Computed values

ZrRuCoP$_{2}$ in I-4m2, #119
functional: PET-OMat-S (machine-learned potential)
elastic modulus C$_{44}$: 51.36 GPa
isotropic Poisson ratio (VRH): 0.339
aggregate compressional wave velocity V$_{P}$: 6.177 km s⁻¹
speed of sound (shear waves, polycrystal): 3.050 km s⁻¹
Debye temperature derived from elastic moduli: 425.2 K